First-principles data

Ta2SnSe4 in Imm2 | GGA-PBEsol | bulk modulus B: 56 GPa
AgHgF6 in P-1, neutral vacancy on the fluorine sublattice (site 2 of 3), 32-atom host supercell | SOGGA11 (remark: doubtful: the average over energy may be far from the value at the Fermi level itself, and can even change the other way) | DOS near EF (about ±0.4 eV): 0.254 states/eV per atom
Mo2RhPt in Pmm2 | r2SCAN meta-GGA | DOS near EF (about ±0.4 eV): 0.600 states/eV per atom
YHfSb in P4/nmm | GGA-PBEsol | lowest optical-branch frequency at the BZ center (negative for an imaginary mode): 87.76 1/cm
CuIrS2 in P21/m, neutral vacancy on the sulfur sublattice (site 2 of 2), 32-atom cell, μi = μi(pure element) | r2SCAN-L (remark: doubtful: it includes the strain energy of another functional's geometry) | defect formation enthalpy ΔHf: 2.28 eV
Zr2PtSi2 in P4/mbm | DFT-LDA (remark: doubtful: it includes the strain energy of another functional's geometry) | ΔHf: -1.09 eV atom⁻¹
Mg2C3 in Pnnm, (001) facet, film 3.7 angstroms in thickness | HSE06 hybrid DFT | IP: 4.26 eV
Ti2NbVSi4 in Pmmm, substitutional lead on the titanium site (next to 4 Nb and 8 Si), Pb doping level: 25% | DFT-LDA | DOS near EF (about ±0.4 eV): 0.611 states/eV per atom
Y2Ni2Se in R-3m, (10-11) facet, film 13.4 angstroms in thickness | r2SCAN+rVV10 | DOS near EF (about ±0.2 eV): 0.604 states/eV per atom | DOS spin polarization near EF: -4.84 % | max. atomic spin moment ms: 0.397 μB
V4Rh in C2/m, (001) surface, 13.1 Å film | GGA-PBEsol | E_vac − EF: 3.97 eV
BaZnO2 in P3121 | r2SCAN meta-GGA | G_VRH: 36.41 GPa | Hill-averaged Young's modulus: 96.63 GPa | C11: 139.1 GPa | C12: 74.58 GPa | C13: 69.14 GPa | C33: 134.6 GPa
Y4SiPTe2 in P2/m, substitutional tin on the silicon site, 1 out of 4 | r2SCAN meta-GGA | DOS near EF (about ±0.4 eV): 0.277 states/eV per atom